DFT results

HfNbMn2 in P4/mmm, (110) surface, 4.3 Å film
functional: DFT-r2SCAN
remark: doubtful
vacuum work function: 4.34 eV

SrMgPt2Sn in I-4m2, (100) slab, 6.5 Å thick
functional: r²SCAN+D3(BJ)+SOC
surface energy per unit area: 1.27 J/m²

Sc5GeTe4 in I4/m, (100) slab, 4.6 Å thick
functional: PET-OMat-S (machine-learned potential)
surface energy per unit area: 0.65 J/m²

ZrRhAs in P31m, neutral point defect V(Rh), supercell size: 27 atoms, reference: pure elements
functional: DFT-PBEsol
E_form: 1.50 eV

Rb2SnZn2Te4 in C2/m, (010) slab, 4.4 Å thick
functional: DFT-HSE06
theoretical E_g (direct): 2.148 eV

Ru2NiGeSi2 in P4/mmm, (110) slab, 4.2 Å thick
functional: DFT-r2SCAN
average nearest-neighbor distance: 2.429 Å
z_max − z_min of the slab's atomic positions: 2.313 Å
shortest interatomic distance: 2.383 Å

paramontroseite vanadium(IV) oxide in Pnma, point defect Ca(V), substitution level 1/8
functional: DFT-HSE06
DOS near E_F (about ±0.4 eV): 0.000 states/eV per atom
total spin magnetic moment of the cell: 5 μB
max. atomic spin moment m_s: 1.605 μB

Fe5Sb4 in I4/m, neutral point defect Fe(i), supercell of 27 atoms
functional: DFT-r2SCAN
largest host-atom relaxation distance: 0.264 Å